- rutile SnO2 in P42/mnm, Al on Sn's site next to F on O's site, charge +1, spin 1/2, about Cs symmetry, nucleus: Sn with 6 O at 2.03 to 2.24 Å, 2.24 Å from the atom with the most spin: DD-PBE0 on HSE06 geometries (remark: the isotropic part lacks core polarization) isotropic ¹¹⁹Sn hyperfine coupling a 89.3 MHz, axial ¹¹⁹Sn hyperfine coupling b (A∥ = a + 2b) 5.68 MHz